compound; symmetry; theory; absorption of a small sphere in water (400 to 700 nm) [μm²/μm³]; absorption of a small sphere in water (700 to 1350 nm) [μm²/μm³]
Mg₅InAl; C2/c, #15; r²SCAN; 5.8; 1.8
CaCu6Ga2; P4/mmm; r²SCAN; 26; 3.1
NdRu₂P₂; I4/mmm, #139; r²SCAN; 16; 7.2
La₂NiRh₂Si₃; Amm2, #38; r²SCAN; 17; 6.3